Relaxed structures from a DFT study of interstitial Cu at the threading edge (a-type) dislocation in ZnO (P63mc)

They can include metastable forms and reference structures, such as a clean host or a free molecule. Learned potentials proposed many of the starting structures, and made any amorphous part.

The defect in the perfect supercell (CuO336Zn336, charge -1), relaxed in r2SCAN:
673
Lattice="17.7938 -19.6126 0 21.0291 19.6126 0 0 0 10.4225" pbc="T T T"
Zn 14.548 -12.121 0.003
Zn 17.806 -12.121 0.003
Zn 1.627 -0.951 0.003
Zn 33.961 -0.951 0.003
Zn 3.256 1.871 0.004
Zn 32.332 1.871 0.003
O 17.802 -17.748 1.98
O 16.177 -14.931 1.981
O 19.464 -14.91 1.96
O 22.668 -14.934 1.968
O 11.308 -12.125 1.968
O 14.552 -12.131 1.981
O 17.802 -12.13 1.981
O 21.046 -12.124 1.968
O 24.274 -12.134 1.964
O 9.698 -9.33 1.963
O 12.937 -9.33 1.965
O 16.177 -9.331 1.967
O 19.417 -9.329 1.966
O 22.655 -9.329 1.964
O 25.887 -9.335 1.963
O 8.086 -6.533 1.962
O 11.322 -6.531 1.963
O 14.559 -6.531 1.963
O 17.795 -6.53 1.963
O 21.032 -6.53 1.963
O 24.268 -6.532 1.962
O 27.5 -6.536 1.962
O 30.734 -6.541 1.963
O 6.472 -3.735 1.963
O 9.707 -3.732 1.962
O 12.942 -3.731 1.962
O 16.177 -3.731 1.962
O 19.412 -3.731 1.962
O 22.648 -3.731 1.962
O 25.882 -3.733 1.962
O 29.115 -3.736 1.964
O 32.349 -3.743 1.966
O 37.205 -0.994 1.959
O 1.621 -0.943 1.981
O 4.858 -0.934 1.967
O 8.092 -0.932 1.964
O 11.326 -0.931 1.962
O 14.56 -0.931 1.962
O 17.794 -0.931 1.962
O 21.028 -0.931 1.962
O 24.262 -0.931 1.962
O 27.496 -0.933 1.964
O 30.73 -0.936 1.967
O 33.967 -0.943 1.981
O 3.246 1.872 1.981
O 6.48 1.871 1.966
O 9.712 1.87 1.963
O 12.945 1.87 1.962
O 16.177 1.87 1.962
O 19.411 1.87 1.962
O 22.643 1.87 1.962
O 25.876 1.87 1.963
O 29.108 1.869 1.966
O 32.342 1.871 1.981
O 35.579 1.864 1.98
O 8.1 4.674 1.964
O 11.329 4.672 1.962
O 14.561 4.671 1.962
O 17.794 4.67 1.962
O 21.026 4.67 1.962
O 24.258 4.671 1.962
O 27.488 4.673 1.964
O 30.715 4.677 1.968
O 33.918 4.702 1.959
O 9.711 7.474 1.963
O 12.943 7.471 1.962
O 16.177 7.47 1.962
O 19.41 7.469 1.962
O 22.644 7.47 1.962
O 25.877 7.472 1.962
O 29.108 7.477 1.964
O 11.325 10.273 1.962
O 14.558 10.269 1.962
O 17.793 10.268 1.962
O 21.028 10.268 1.962
O 24.263 10.27 1.962
O 27.496 10.275 1.962
O 16.173 13.065 1.964
O 19.411 13.065 1.964
O 22.648 13.065 1.963
O 25.882 13.073 1.963
O 17.789 15.856 1.968
O 21.033 15.857 1.968
O 24.267 15.871 1.966
Zn 14.482 -15.831 2.508
Zn 17.871 -15.83 2.509
Zn 37.206 0.846 2.507
Zn 21.067 -15.873 2.603
Zn 22.661 -13.065 2.594
Zn 12.922 -13.041 2.603
Zn 16.177 -13.05 2.595
Zn 19.432 -13.041 2.603
Zn 11.316 -10.255 2.593
Zn 14.556 -10.252 2.595
Zn 17.798 -10.252 2.595
Zn 21.038 -10.254 2.594
Zn 24.27 -10.266 2.591
Zn 27.502 -10.271 2.59
Zn 9.704 -7.463 2.591
Zn 12.94 -7.459 2.591
Zn 16.177 -7.459 2.592
Zn 19.414 -7.459 2.591
Zn 22.65 -7.461 2.591
Zn 25.883 -7.468 2.59
Zn 29.115 -7.473 2.59
Zn 4.859 -4.674 2.591
Zn 8.091 -4.667 2.591
Zn 11.325 -4.663 2.59
Zn 14.56 -4.662 2.59
Zn 17.795 -4.662 2.59
Zn 21.03 -4.662 2.59
Zn 24.264 -4.665 2.59
Zn 27.496 -4.67 2.591
Zn 30.728 -4.676 2.591
Zn 3.25 -1.878 2.595
Zn 6.479 -1.869 2.592
Zn 9.711 -1.865 2.591
Zn 12.944 -1.864 2.59
Zn 16.177 -1.863 2.59
Zn 19.411 -1.863 2.59
Zn 22.645 -1.864 2.59
Zn 25.878 -1.866 2.591
Zn 29.109 -1.871 2.593
Zn 32.338 -1.879 2.595
Zn 35.57 -1.901 2.603
Zn 1.638 0.924 2.595
Zn 4.871 0.93 2.595
Zn 8.099 0.934 2.592
Zn 11.329 0.936 2.59
Zn 14.561 0.936 2.59
Zn 17.794 0.936 2.59
Zn 21.027 0.936 2.59
Zn 24.259 0.935 2.59
Zn 27.489 0.933 2.592
Zn 30.717 0.929 2.595
Zn 33.95 0.924 2.595
Zn 6.49 3.738 2.594
Zn 9.715 3.737 2.591
Zn 12.946 3.737 2.59
Zn 16.177 3.736 2.59
Zn 19.41 3.736 2.59
Zn 22.642 3.736 2.59
Zn 25.872 3.736 2.591
Zn 29.099 3.736 2.594
Zn 32.315 3.738 2.603
Zn 8.096 6.542 2.592
Zn 11.327 6.538 2.59
Zn 14.56 6.537 2.59
Zn 17.794 6.537 2.59
Zn 21.027 6.537 2.59
Zn 24.26 6.538 2.59
Zn 27.492 6.54 2.591
Zn 30.722 6.546 2.593
Zn 12.94 9.337 2.59
Zn 16.175 9.336 2.59
Zn 19.411 9.336 2.59
Zn 22.646 9.337 2.59
Zn 25.881 9.339 2.59
Zn 29.113 9.345 2.591
Zn 14.554 12.134 2.591
Zn 17.792 12.133 2.591
Zn 21.03 12.133 2.591
Zn 24.268 12.135 2.591
Zn 27.501 12.142 2.59
Zn 16.166 14.927 2.593
Zn 19.411 14.928 2.593
Zn 22.656 14.928 2.593
Zn 21.047 17.712 2.603
Cu 16.175 -16.813 4.01
O 21.048 -15.876 4.581
O 14.517 -15.848 4.599
O 17.837 -15.849 4.599
O 12.934 -13.056 4.581
O 19.42 -13.055 4.581
O 22.653 -13.069 4.573
O 16.177 -13.013 4.577
O 11.32 -10.26 4.571
O 21.034 -10.259 4.572
O 24.267 -10.268 4.569
O 27.5 -10.272 4.568
O 14.555 -10.246 4.573
O 17.799 -10.245 4.573
O 9.706 -7.465 4.569
O 12.94 -7.457 4.569
O 16.177 -7.457 4.57
O 19.415 -7.456 4.569
O 22.649 -7.463 4.569
O 25.881 -7.469 4.568
O 29.113 -7.474 4.568
O 4.862 -4.676 4.569
O 8.092 -4.668 4.568
O 11.325 -4.662 4.568
O 14.56 -4.661 4.568
O 17.795 -4.661 4.568
O 21.03 -4.661 4.568
O 24.263 -4.665 4.568
O 27.495 -4.67 4.568
O 30.726 -4.677 4.569
O 3.255 -1.882 4.573
O 6.481 -1.87 4.57
O 9.712 -1.865 4.568
O 12.944 -1.863 4.568
O 16.178 -1.862 4.568
O 19.411 -1.863 4.568
O 22.644 -1.864 4.568
O 25.876 -1.867 4.568
O 29.107 -1.872 4.57
O 32.333 -1.883 4.573
O 35.577 -1.883 4.581
O 1.67 0.906 4.577
O 4.878 0.928 4.573
O 8.101 0.934 4.569
O 11.33 0.936 4.568
O 14.562 0.937 4.568
O 17.794 0.937 4.568
O 21.027 0.937 4.568
O 24.258 0.935 4.568
O 27.487 0.932 4.569
O 30.71 0.927 4.573
O 33.919 0.905 4.577
O 37.206 0.884 4.599
O 6.483 3.736 4.572
O 9.713 3.737 4.569
O 12.945 3.737 4.568
O 16.177 3.737 4.568
O 19.41 3.737 4.568
O 22.643 3.737 4.568
O 25.875 3.736 4.569
O 29.105 3.735 4.572
O 32.334 3.736 4.581
O 8.092 6.54 4.569
O 11.326 6.538 4.568
O 14.56 6.538 4.568
O 17.794 6.537 4.568
O 21.027 6.537 4.568
O 24.262 6.538 4.568
O 27.496 6.539 4.569
O 30.729 6.542 4.572
O 12.94 9.338 4.568
O 16.175 9.337 4.568
O 19.411 9.338 4.568
O 22.646 9.338 4.568
O 25.882 9.339 4.568
O 29.116 9.342 4.569
O 14.555 12.136 4.569
O 17.792 12.137 4.569
O 21.03 12.137 4.569
O 24.267 12.137 4.569
O 27.502 12.14 4.568
O 16.168 14.933 4.572
O 19.411 14.936 4.572
O 22.654 14.934 4.571
O 21.04 17.73 4.581
Zn 19.47 -14.907 5.223
Zn 22.673 -14.933 5.203
Zn 11.304 -12.121 5.202
Zn 14.536 -12.097 5.208
Zn 17.817 -12.097 5.208
Zn 21.049 -12.12 5.203
Zn 24.275 -12.133 5.198
Zn 9.698 -9.329 5.198
Zn 12.932 -9.318 5.2
Zn 16.177 -9.319 5.202
Zn 19.422 -9.318 5.201
Zn 22.656 -9.327 5.198
Zn 25.886 -9.335 5.197
Zn 8.087 -6.534 5.196
Zn 11.32 -6.528 5.197
Zn 14.558 -6.526 5.197
Zn 17.796 -6.525 5.197
Zn 21.034 -6.526 5.197
Zn 24.267 -6.531 5.196
Zn 27.499 -6.537 5.196
Zn 30.731 -6.545 5.197
Zn 32.342 -3.753 5.201
Zn 6.476 -3.738 5.197
Zn 9.708 -3.732 5.196
Zn 12.942 -3.729 5.196
Zn 16.177 -3.728 5.196
Zn 19.413 -3.729 5.196
Zn 22.647 -3.73 5.196
Zn 25.88 -3.734 5.196
Zn 29.111 -3.74 5.197
Zn 1.642 -0.973 5.208
Zn 33.946 -0.973 5.208
Zn 37.205 -1.001 5.223
Zn 4.868 -0.94 5.202
Zn 8.097 -0.933 5.197
Zn 11.328 -0.931 5.196
Zn 14.561 -0.93 5.196
Zn 17.794 -0.93 5.196
Zn 21.028 -0.93 5.196
Zn 24.261 -0.931 5.196
Zn 27.491 -0.934 5.198
Zn 30.72 -0.941 5.203
Zn 3.283 1.869 5.209
Zn 6.492 1.87 5.201
Zn 9.716 1.87 5.197
Zn 12.946 1.871 5.196
Zn 16.178 1.87 5.196
Zn 19.41 1.87 5.196
Zn 22.642 1.87 5.196
Zn 25.872 1.87 5.197
Zn 29.096 1.869 5.201
Zn 32.305 1.868 5.208
Zn 8.101 4.674 5.198
Zn 11.33 4.672 5.197
Zn 14.561 4.671 5.196
Zn 17.794 4.671 5.196
Zn 21.026 4.671 5.196
Zn 24.258 4.671 5.197
Zn 27.487 4.673 5.198
Zn 30.709 4.678 5.203
Zn 33.912 4.706 5.223
Zn 9.711 7.474 5.197
Zn 12.943 7.471 5.196
Zn 16.177 7.47 5.196
Zn 19.41 7.47 5.196
Zn 22.644 7.471 5.196
Zn 25.877 7.472 5.196
Zn 29.108 7.477 5.198
Zn 11.324 10.272 5.196
Zn 14.558 10.268 5.196
Zn 17.793 10.268 5.196
Zn 21.028 10.268 5.196
Zn 24.264 10.269 5.196
Zn 27.497 10.274 5.196
Zn 16.172 13.063 5.198
Zn 19.411 13.064 5.198
Zn 22.649 13.064 5.198
Zn 25.885 13.069 5.197
Zn 17.787 15.851 5.203
Zn 21.035 15.851 5.203
Zn 24.275 15.861 5.201
Zn 17.938 -17.824 5.327
Zn 16.177 -14.776 5.327
Zn 35.445 1.787 5.327
O 19.419 -14.936 7.195
O 22.656 -14.938 7.18
O 11.317 -12.134 7.179
O 14.558 -12.132 7.185
O 17.796 -12.132 7.185
O 21.037 -12.133 7.18
O 24.27 -12.136 7.176
O 9.701 -9.334 7.175
O 12.938 -9.332 7.178
O 16.177 -9.332 7.18
O 19.416 -9.331 7.178
O 22.652 -9.332 7.176
O 25.885 -9.336 7.174
O 8.086 -6.535 7.174
O 11.322 -6.532 7.175
O 14.559 -6.532 7.175
O 17.795 -6.531 7.175
O 21.032 -6.531 7.175
O 24.267 -6.533 7.174
O 27.5 -6.536 7.174
O 30.734 -6.54 7.175
O 6.471 -3.735 7.175
O 9.706 -3.732 7.174
O 12.942 -3.731 7.174
O 16.177 -3.731 7.174
O 19.412 -3.731 7.174
O 22.648 -3.731 7.174
O 25.882 -3.733 7.174
O 29.116 -3.736 7.175
O 32.35 -3.741 7.178
O 1.622 -0.937 7.185
O 4.856 -0.934 7.18
O 8.091 -0.932 7.175
O 11.326 -0.931 7.174
O 14.56 -0.931 7.173
O 17.794 -0.931 7.173
O 21.029 -0.931 7.173
O 24.263 -0.931 7.174
O 27.497 -0.933 7.175
O 30.732 -0.935 7.18
O 33.965 -0.937 7.185
O 37.205 -0.942 7.195
O 3.242 1.868 7.185
O 6.478 1.871 7.178
O 9.711 1.871 7.175
O 12.944 1.87 7.174
O 16.177 1.87 7.173
O 19.411 1.87 7.173
O 22.644 1.87 7.174
O 25.877 1.87 7.175
O 29.11 1.87 7.178
O 32.346 1.867 7.185
O 8.095 4.673 7.176
O 11.328 4.672 7.174
O 14.561 4.671 7.173
O 17.794 4.67 7.173
O 21.027 4.67 7.173
O 24.26 4.671 7.174
O 27.493 4.672 7.176
O 30.726 4.674 7.179
O 33.963 4.676 7.195
O 9.71 7.474 7.174
O 12.943 7.471 7.174
O 16.177 7.47 7.173
O 19.41 7.47 7.173
O 22.644 7.471 7.173
O 25.878 7.472 7.174
O 29.112 7.475 7.176
O 11.325 10.273 7.174
O 14.559 10.27 7.174
O 17.793 10.27 7.174
O 21.028 10.27 7.174
O 24.263 10.271 7.174
O 27.497 10.274 7.174
O 16.175 13.069 7.176
O 19.411 13.07 7.176
O 22.647 13.069 7.175
O 25.882 13.073 7.175
O 17.792 15.868 7.179
O 21.03 15.869 7.179
O 24.266 15.872 7.178
O 17.807 -17.75 7.25
O 16.177 -14.926 7.25
O 35.575 1.862 7.25
Zn 14.54 -15.864 7.842
Zn 17.814 -15.864 7.843
Zn 21.049 -15.876 7.811
Zn 12.933 -13.056 7.811
Zn 19.421 -13.056 7.811
Zn 22.656 -13.068 7.807
Zn 16.177 -13.026 7.85
Zn 11.318 -10.262 7.805
Zn 14.555 -10.255 7.81
Zn 17.799 -10.254 7.81
Zn 21.036 -10.261 7.806
Zn 24.269 -10.268 7.803
Zn 27.501 -10.272 7.802
Zn 9.705 -7.465 7.802
Zn 12.94 -7.461 7.803
Zn 16.177 -7.46 7.804
Zn 19.414 -7.46 7.804
Zn 22.649 -7.464 7.802
Zn 25.883 -7.468 7.802
Zn 29.115 -7.473 7.802
Zn 4.858 -4.674 7.804
Zn 8.091 -4.668 7.802
Zn 11.324 -4.664 7.802
Zn 14.56 -4.663 7.802
Zn 17.795 -4.663 7.802
Zn 21.03 -4.663 7.802
Zn 24.264 -4.666 7.802
Zn 27.497 -4.67 7.802
Zn 30.729 -4.675 7.804
Zn 3.247 -1.878 7.81
Zn 6.478 -1.869 7.804
Zn 9.71 -1.865 7.802
Zn 12.943 -1.864 7.801
Zn 16.177 -1.864 7.801
Zn 19.411 -1.864 7.801
Zn 22.645 -1.864 7.802
Zn 25.878 -1.867 7.802
Zn 29.11 -1.87 7.804
Zn 32.341 -1.879 7.81
Zn 35.577 -1.883 7.811
Zn 4.869 0.932 7.81
Zn 8.097 0.935 7.804
Zn 11.329 0.936 7.802
Zn 14.561 0.936 7.801
Zn 17.794 0.936 7.801
Zn 21.027 0.936 7.802
Zn 24.26 0.936 7.802
Zn 27.491 0.934 7.804
Zn 30.719 0.931 7.81
Zn 33.93 0.912 7.85
Zn 37.206 0.913 7.842
Zn 6.483 3.739 7.806
Zn 9.713 3.738 7.803
Zn 12.944 3.737 7.802
Zn 16.177 3.737 7.801
Zn 19.41 3.737 7.801
Zn 22.643 3.737 7.802
Zn 25.875 3.737 7.803
Zn 29.106 3.738 7.806
Zn 32.334 3.736 7.811
Zn 8.094 6.541 7.803
Zn 11.326 6.539 7.802
Zn 14.56 6.538 7.802
Zn 17.794 6.537 7.801
Zn 21.027 6.537 7.801
Zn 24.261 6.538 7.802
Zn 27.494 6.54 7.803
Zn 30.727 6.544 7.807
Zn 12.941 9.338 7.802
Zn 16.176 9.337 7.802
Zn 19.411 9.337 7.802
Zn 22.646 9.337 7.802
Zn 25.881 9.339 7.802
Zn 29.114 9.343 7.803
Zn 14.556 12.136 7.802
Zn 17.793 12.135 7.803
Zn 21.029 12.136 7.803
Zn 24.266 12.137 7.802
Zn 27.501 12.141 7.802
Zn 16.171 14.933 7.806
Zn 19.411 14.934 7.807
Zn 22.651 14.934 7.806
Zn 21.04 17.73 7.811
Zn 1.659 0.912 7.85
O 14.549 -15.869 9.82
O 17.805 -15.869 9.821
O 21.045 -15.878 9.788
O 12.936 -13.058 9.787
O 16.177 -13.056 9.816
O 19.417 -13.057 9.788
O 22.652 -13.07 9.784
O 11.321 -10.263 9.783
O 14.558 -10.262 9.787
O 17.796 -10.262 9.787
O 21.033 -10.262 9.783
O 24.267 -10.269 9.781
O 27.5 -10.272 9.78
O 9.706 -7.465 9.78
O 12.941 -7.463 9.781
O 16.177 -7.463 9.781
O 19.413 -7.462 9.781
O 22.648 -7.464 9.78
O 25.882 -7.469 9.779
O 29.115 -7.472 9.78
O 4.858 -4.672 9.781
O 8.091 -4.667 9.779
O 11.325 -4.664 9.779
O 14.56 -4.663 9.779
O 17.795 -4.663 9.779
O 21.029 -4.663 9.779
O 24.263 -4.665 9.779
O 27.497 -4.669 9.78
O 30.73 -4.673 9.781
O 3.242 -1.872 9.787
O 6.476 -1.868 9.782
O 9.71 -1.865 9.78
O 12.944 -1.864 9.779
O 16.177 -1.863 9.779
O 19.411 -1.864 9.779
O 22.645 -1.864 9.779
O 25.878 -1.866 9.78
O 29.112 -1.869 9.782
O 32.346 -1.873 9.787
O 35.577 -1.879 9.787
O 1.632 0.928 9.816
O 4.862 0.934 9.787
O 8.095 0.935 9.781
O 11.328 0.936 9.779
O 14.561 0.936 9.779
O 17.794 0.937 9.779
O 21.027 0.936 9.779
O 24.26 0.936 9.78
O 27.493 0.934 9.781
O 30.726 0.933 9.787
O 33.956 0.927 9.816
O 37.206 0.923 9.82
O 6.48 3.737 9.783
O 9.712 3.737 9.78
O 12.944 3.737 9.779
O 16.177 3.737 9.779
O 19.41 3.737 9.779
O 22.643 3.737 9.779
O 25.876 3.736 9.78
O 29.108 3.736 9.783
O 32.337 3.734 9.787
O 8.092 6.54 9.781
O 11.325 6.538 9.779
O 14.559 6.538 9.779
O 17.793 6.537 9.779
O 21.028 6.537 9.779
O 24.262 6.538 9.779
O 27.496 6.539 9.78
O 30.731 6.542 9.784
O 12.94 9.338 9.779
O 16.175 9.338 9.779
O 19.411 9.338 9.779
O 22.646 9.338 9.779
O 25.882 9.339 9.779
O 29.116 9.342 9.78
O 14.555 12.137 9.78
O 17.793 12.138 9.78
O 21.029 12.138 9.78
O 24.267 12.138 9.78
O 27.501 12.142 9.78
O 16.171 14.936 9.783
O 19.411 14.938 9.784
O 22.652 14.937 9.783
O 21.04 17.734 9.787
Zn 17.806 -17.749 10.411
Zn 16.177 -14.927 10.411
Zn 19.444 -14.922 10.397
Zn 22.665 -14.935 10.413
Zn 11.31 -12.126 10.412
Zn 21.043 -12.126 10.413
Zn 24.273 -12.134 10.409
Zn 9.7 -9.331 10.408
Zn 12.936 -9.327 10.41
Zn 16.177 -9.326 10.411
Zn 19.418 -9.326 10.41
Zn 22.654 -9.329 10.409
Zn 25.886 -9.335 10.408
Zn 8.087 -6.534 10.407
Zn 11.322 -6.53 10.407
Zn 14.559 -6.529 10.408
Zn 17.795 -6.529 10.408
Zn 21.032 -6.529 10.408
Zn 24.267 -6.532 10.407
Zn 27.499 -6.536 10.407
Zn 30.733 -6.541 10.408
Zn 6.474 -3.736 10.408
Zn 9.707 -3.732 10.407
Zn 12.942 -3.731 10.407
Zn 16.177 -3.73 10.407
Zn 19.412 -3.73 10.407
Zn 22.647 -3.731 10.407
Zn 25.881 -3.733 10.407
Zn 29.113 -3.737 10.408
Zn 32.347 -3.745 10.41
Zn 37.205 -0.97 10.396
Zn 4.861 -0.936 10.411
Zn 8.094 -0.933 10.408
Zn 11.327 -0.931 10.407
Zn 14.56 -0.93 10.407
Zn 17.794 -0.93 10.407
Zn 21.028 -0.931 10.407
Zn 24.262 -0.932 10.407
Zn 27.494 -0.934 10.409
Zn 30.726 -0.937 10.411
Zn 6.482 1.87 10.411
Zn 9.713 1.87 10.408
Zn 12.945 1.87 10.407
Zn 16.177 1.87 10.407
Zn 19.411 1.87 10.407
Zn 22.643 1.87 10.407
Zn 25.875 1.87 10.408
Zn 29.106 1.869 10.411
Zn 35.576 1.863 10.41
Zn 8.099 4.674 10.409
Zn 11.329 4.672 10.407
Zn 14.561 4.671 10.407
Zn 17.794 4.67 10.407
Zn 21.027 4.671 10.407
Zn 24.259 4.671 10.407
Zn 27.489 4.673 10.409
Zn 30.717 4.676 10.412
Zn 33.938 4.69 10.396
Zn 9.71 7.474 10.408
Zn 12.943 7.471 10.407
Zn 16.177 7.47 10.407
Zn 19.411 7.47 10.407
Zn 22.644 7.471 10.407
Zn 25.878 7.473 10.407
Zn 29.11 7.477 10.409
Zn 11.324 10.273 10.407
Zn 14.558 10.27 10.407
Zn 17.793 10.269 10.407
Zn 21.028 10.269 10.407
Zn 24.264 10.271 10.407
Zn 27.497 10.275 10.407
Zn 16.173 13.066 10.409
Zn 19.411 13.066 10.409
Zn 22.649 13.066 10.408
Zn 25.883 13.072 10.408
Zn 17.789 15.859 10.412
Zn 21.033 15.86 10.412
Zn 24.27 15.869 10.41
